First-principles data

According to r²SCAN+U, V3O4 (I41md, no. 109) has an E_form of -2.41 eV per atom.
At the r²SCAN+rVV10 level, Hg4Zn3BeSe8 (P1, no. 1) shows an E_form of -0.53 eV per atom.